Crystal; Symmetry; Functional; Result
BiTlLi₂Br₆; R3̄; LDA; calculated smallest direct gap 2.505 eV
Mg₂CdSO₂; Cm; MACE-MPA-0 (machine-learned potential); formation energy -1.8 eV per atom